When LiTi<sub>3</sub> (P4/mmm) is calculated with r²SCAN, the volume is 18 Å³/atom.